PBEsol gives GaMgPt2 (P6_3/mmc) an elastic modulus C33 of 193.2 GPa, an elastic modulus C44 of 42.70 GPa, a VRH Poisson's ratio of 0.357, a longitudinal wave velocity of the polycrystalline aggregate of 4.134 km/s, a polycrystalline transverse sound velocity of 1.952 km/s and an elastic-constant Debye temperature T_D of 257.2 K.

optPBE-vdW predicts that a (001) slab of Nb3O8Ta (Immm) (3.5 Å thick) has a WF of 5.63 eV.

r²SCAN+D3(BJ)-ATM predicts that CaIn2Pd4Sn (R-3m) has a density of states within about 0.4 eV of the Fermi energy of 0.320 states/eV per atom.

PBEsol gives Ge2LaMnPd (I-4m2) a lowest q = 0 optical phonon frequency ν_opt (minus sign if imaginary) of 76.04 cm⁻¹.